First-principles data

[ωB97M-V//r2SCAN+rVV10] methylated a-SiO2 (SiOCH model) with 2.8 Si-CH3 and 1.4 OH per nm², reaction C3H9OSi* + H* → C3H10OSi at a full inhibitor layer of (diethylamino)trimethylsilane (bound by SiMe3(NEt2) + H* → SiC3H9* + C4H11N; 0.7 per nm²), slab cell with a surface area of 1.45 nm² (remark: r2SCAN+rVV10 missed its lab check on layers' densities and losses; from a constrained structure, not a true saddle; one patch of a glass that a learned potential made; the products lie above the transition state; the saddle may be that of another motion; the slab may have a lower form): activation barrier = 5.63 eV